| formula | space group | system | method | remark | surface energy σ [J m-2] | experiment |
|---|---|---|---|---|---|---|
| (101) HfSnGeS₄ surface | Pnma | - | r2SCAN+rVV10 | - | 0.4 | - |
| BaAg8 | Imm2 | (013) surface | r²SCAN | - | 0.7 | - |
| Rb3O | P63/mcm | (21-30) surface | r2SCAN+rVV10 | - | 0.1 | - |
| Li2Ge3B12 | P42/mmc | (301) surface | r²SCAN | - | 1.5 | - |
| (101) Zr₂CoNiGeSb surface | I2₁2₁2₁ | spin polarisation off | r²SCAN | - | 2.0 | - |
| NaAlCr4O8 | F-43m | (311) surface | r2SCAN+U | - | 1.4 | - |
| alpha-Zr | P63/mmc | (11-23) surface | r2SCAN+D4 | - | 2.0 | Zr (α (hcp), P63/mmc): mean surface energy 1.9 J/m² |
| CaMnB4 | P4/mmm | (111) surface | r²SCAN | - | 1.7 | - |
| (101̄6) KYHf₃CN₄ surface | P6₃mc | - | r²SCAN | may be polar | 2.1 | - |
| (0001) ordered NiW₀.₅Mo₀.₅Se₂Cl₂ surface | P6̄m2 | - | r2SCAN+rVV10 | - | 0.2 | - |
| (211) SrAcGaTiO₆ surface | P4/nmm | - | r²SCAN | - | 1.3 | - |
| (111) HfBeGa₂ surface | P4/mmm | - | r²SCAN | - | 1.5 | - |
| (112̄1) BeTe surface | P6₃mc | - | r²SCAN | may be polar | 0.5 | - |
| (112̄6) Na₂TiF₆ surface | R3 | - | r²SCAN | - | 0.3 | - |
| Sr2CaGa8 | Immm | (114) surface | r²SCAN | - | 0.8 | - |
| (110) ordered In₀.₈Al₀.₂N surface | Cmc2₁ | - | r2SCAN+rVV10 | - | 1.8 | - |